Crystal & Space group & Theory & Computed E_gap [eV] \\
\hline
SrMgAg2Zn & C2 & optB88-vdW & 0.0 \\